r2SCAN meta-GGA run on beta-Ga2O3 (#12), O vacancy defect complexed with Zn substituting for Ga, charge +1, on the O site with 3 Ga at 1.84 to 1.94 Å and the Ga site with 4 O at 1.84 to 1.87 Å, atom: Ga with 5 O at 1.89 to 2.02 Å, 2.2 Å from the defect finished: Ga Bader charge q (ground state) = 1.94 e, change in Ga Bader charge relative to the perfect crystal = -0.06 e
r2SCAN meta-GGA run on zinc-blende GaAs, Se substituting for As complexed with N substituting for As, charge +1 finished: Bader partial charge q on one gallium atom lying 1.3 Å from the defect center = 0.92 e, Ga Bader charge averaged over 2 atoms located 2.9 Å from the center of the defect = 0.87 e, Ga Bader charge averaged over 2 atoms located 3.3 Å from the center of the defect = 0.71 e, As Bader charge averaged over 2 atoms located 3.4 Å from the center of the defect = -0.67 e, Bader partial charge q on one gallium atom lying 3.9 Å from the defect center = 0.85 e, Bader partial charge q on one arsenic atom lying 4.4 Å from the defect center = -0.67 e
r2SCAN meta-GGA run on wurtzite GaN (P63mc), Li on Ga's site next to a vacancy of N, charge +1 finished: Bader partial charge q on one gallium atom lying 3.9 Å from the defect center = 1.61 e, N Bader charge averaged over 2 atoms located 3.9 Å from the center of the defect = -1.60 e, N Bader charge averaged over 2 atoms located 4.2 Å from the center of the defect = -1.59 e